Simulation summary

crystal & symmetry & system & method & remark & result \\
\hline
trigonal Mn$_{2}$CdBr$_{6}$ & #162 & - & LAK & doubtful & hole conductivity effective mass (directional harmonic mean) 1.069 m₀ \\
monoclinic GaAl$_{3}$Mg$_{2}$O$_{8}$ & #8 & - & r2SCAN meta-GGA & - & hole conductivity effective mass (directional harmonic mean) 2.418 m₀; highest phonon frequency at q = 0 for the cell used in the calculation 766.4 1/cm; mixing energy relative to MgAl$_{2}$O$_{4}$ and MgGa$_{2}$O$_{4}$ in the R3m structure 13.73 meV per atom \\
monoclinic Mg$_{2}$Sr$_{3}$BaSi$_{4}$O$_{14}$ & #8 & - & LMBJ & doubtful & hole conductivity effective mass (directional harmonic mean) 4.563 m₀ \\
trigonal WAl$_{2}$O$_{6}$ & #162 & - & GGA-PBEsol & - & hole conductivity effective mass (directional harmonic mean) 0.804 m₀; Hill-averaged shear modulus G$_{H}$ 172.4 GPa; Hill-averaged Young's modulus 422.8 GPa; single-crystal elastic constant C11 460.3 GPa; single-crystal elastic constant C12 144.4 GPa \\
orthorhombic PbInClI$_{2}$ & #63 & two-dimensional structure, 2 layers thick & DFT-LDA & doubtful & hole conductivity effective mass (directional harmonic mean) 0.614 m₀ \\
triclinic SnBa$_{4}$Ge$_{3}$O$_{12}$ & #1 & - & r2SCAN meta-GGA & - & hole conductivity effective mass (directional harmonic mean) 3.028 m₀; mixing energy relative to BaGeO$_{3}$ and BaSnO$_{3}$ in the P212121 structure 15.63 meV per atom \\
orthorhombic Pb$_{4}$SeTe$_{2}$S & #65 & - & r2SCAN meta-GGA & doubtful & hole conductivity effective mass (directional harmonic mean) 0.107 m₀ \\
triclinic K$_{3}$RbCl$_{8}$ & #1 & - & GGA-PBEsol & doubtful & hole conductivity effective mass (directional harmonic mean) 0.947 m₀ \\
orthorhombic Hg$_{2}$BeTe$_{3}$ & #36 & - & r²SCAN+rVV10 & - & hole conductivity effective mass (directional harmonic mean) 0.171 m₀ \\
monoclinic Zn$_{2}$Ag$_{2}$TeO$_{6}$ & #12 & - & GGA-PBEsol & - & hole conductivity effective mass (directional harmonic mean) 1.642 m₀; Hill-averaged shear modulus G$_{H}$ 25.04 GPa; Hill-averaged Young's modulus 68.10 GPa; ν (Hill average) 0.360; longitudinal acoustic velocity (polycrystalline average) 4.300 km/s \\
Nb3VO10 & Pm & - & r²SCAN+rVV10 & - & hole conductivity effective mass (directional harmonic mean) 2.087 m₀ \\
monoclinic Ta$_{2}$CdZn$_{3}$N$_{6}$ & #5 & - & GGA-PBEsol & - & hole conductivity effective mass (directional harmonic mean) 1.234 m₀; Hill-averaged shear modulus G$_{H}$ 39.11 GPa; Hill-averaged Young's modulus 105.2 GPa; highest phonon frequency at q = 0 for the cell used in the calculation 789.6 1/cm; ν (Hill average) 0.346; longitudinal acoustic velocity (polycrystalline average) 4.345 km/s \\
Rb$_{2}$KCu$_{3}$P$_{2}$ & #166 & - & r2SCAN meta-GGA & - & hole conductivity effective mass (directional harmonic mean) 1.163 m₀; Hill-averaged shear modulus G$_{H}$ 8.90 GPa; Hill-averaged Young's modulus 24.10 GPa; single-crystal elastic constant C11 42.66 GPa; single-crystal elastic constant C12 13.57 GPa; single-crystal elastic constant C13 21.79 GPa \\
hexagonal WTe$_{2}$ (tungsten ditelluride) & #187 & two-dimensional structure, 2 layers thick & rVV10 & - & hole conductivity effective mass (directional harmonic mean) 0.421 m₀ \\
TiP2O6F2 & P-3m1 & sheet, 2 layers & r2SCAN meta-GGA & - & hole conductivity effective mass (directional harmonic mean) 1.288 m₀ \\
trigonal CdCa$_{2}$I$_{6}$ & #162 & two-dimensional structure, 4 layers thick & r²SCAN+rVV10 & - & hole conductivity effective mass (directional harmonic mean) 3.644 m₀ \\